orthorhombic yttrium nickelate perovskite, oxygen vacancy (Vac_O) diffusion, path: the easiest by r²SCAN+U on a learned potential's paths => migration barrier 0.87 eV
Ba4SeS3 [Cmmm], interstitial S by r²SCAN+rVV10 with HSE06 band edges => transition level above valence band (+2/+1) 0.35 eV, transition level below conduction band (+2/+1) 2.64 eV, transition level above valence band (+1/0) 0.76 eV, transition level below conduction band (+1/0) 2.23 eV, transition level above valence band (0/-2) 2.49 eV, transition level below conduction band (0/-2) 0.50 eV
tetragonal AlZn₂AgSe₄ [I4̄2m], (1 1 0)-oriented surface, AgAlSe₂ termination above Se, from the bulk band edges by DFT-HSE06 => electron affinity 3.99 eV
triclinic CrBaP₂O₇ [P1̄], (0 1 1)-oriented surface, O termination above O and Ba, from the bulk band edges by DFT-HSE06 => ionization energy 5.35 eV
monoclinic TiNaRbO₃ [C2/c], (0 1 0)-oriented surface, Rb termination above O, from the bulk band edges by DFT-r2SCAN => ionization energy 4.28 eV
triclinic SnVO₅P [P1̄], (0 0 1)-oriented surface, half a layer of SnO termination above O, from the bulk band edges by r²SCAN+U => ionization energy 5.11 eV
PtSi3As2 [P1], interstitial H by DD-RSH-CAM => transition level above valence band (+1/0) 0.54 eV, transition level below conduction band (+1/0) 0.00 eV
cubic SnTa₆Sb [Pm3̄], (1 0 0)-oriented surface, Ta₂Sb termination above Ta and, on the other side, Ta termination above Ta₂Sn by DFT-r2SCAN => mean surface energy 2.36 J/m², mean tensile surface stress averaged over directions 2.4 N/m